Simulation summary

Compound	Symmetry	System	Functional	Calculated smallest direct gap [eV]
ordered Mg0.4Zn0.6S0.2Se0.8(100) surface	Imm2, no. 44	8.0 Å film	HISS	3.641
K2MgH4	I4/mmm, no. 139	-	HSE12s	4.926